Calculated properties

compound & space group & theory & remark & conduction-band effective mass [m_e] \\
\hline
ordered Ga$_{0.5}$Al$_{0.5}$Te & P-6m2 & rVV10 & doubtful: the gap is so narrow that the bands may be inverted & 0.45 \\
beryllium mercury zinc sulfide BeHg$_{2}$ZnS$_{4}$ & P3m1 & DFT-PBEsol & - & 0.08 \\
LiCu$_{3}$SSe & P3m1 & MS0 & - & 0.24 \\
LuBiO$_{2}$I$_{2}$ & P4mm & DFT (LDA) & - & 0.23 \\
ZnInGaHfN$_{4}$ & Pm & SCAN+rVV10 & - & 0.19 \\
Zn2SnGePAs3 & P1 & DFT-r2SCAN & - & 0.05 \\
Ga$_{3}$Al$_{2}$N$_{4}$P & Cm & DFT-PBEsol & - & 0.19 \\
ScBiSbInO$_{6}$ & R3 & HLE17 & - & 0.82 \\
ordered Ga$_{0.25}$Al$_{0.75}$Sb$_{0.75}$As$_{0.25}$ & Pmm2 & DFT (LDA) & doubtful & 0.15 \\
Ca$_{2}$SCl$_{2}$ & R-3m & LMBJ & - & 1.02 \\
AlIn3S2Se4 & Cm & DFT-PBEsol & - & 0.23 \\
ordered AlP$_{0.25}$As$_{0.5}$Sb$_{0.25}$ & P-42m & GAM & - & 0.18 \\
ordered AlCuSTe$_{0.5}$Se$_{0.5}$ & Cm & GAM & doubtful & 0.22 \\
ordered Sc$_{0.75}$In$_{0.125}$Al$_{0.125}$N & R3m & DFT-PBEsol & doubtful: the gap is so narrow that the bands may be inverted & 0.36 \\
Ag$_{2}$CdGeS$_{3}$Se & Cm & HLE16 & - & 0.27 \\
magnesium silver tin sulfide MgAg$_{2}$SnS$_{4}$ & P-42m & DFT (LDA) & doubtful & 0.11 \\
Li-Ta-Ir-Al compound LiTaIrAl & F-43m & MVS & - & 0.38 \\
PbZn3STe3 & R3m & DFT-r2SCAN & - & 0.53 \\
strontium gallium thallium sulfide SrGaTlS$_{4}$ & P4/nbm & rMS-RPBEl & - & 0.39 \\
potassium iridium sulfide KIrS$_{2}$ & P-3m1 & DFT-r2SCAN & - & 0.46 \\
ordered Cd$_{0.25}$Zn$_{0.75}$Se$_{0.75}$Te$_{0.25}$ & P3m1 & MN15-L & - & 0.13 \\
yttrium bismuth oxide YBiO$_{4}$ & I4$_{1}$/amd & DFT-PBEsol & - & 0.23 \\
ordered InP$_{0.8}$As$_{0.2}$ & I-4m2 & DFT-r2SCAN & - & 0.06 \\
sodium niobium selenide Na$_{3}$NbSe$_{4}$ & I-43m & DFT (LDA) & - & 0.80 \\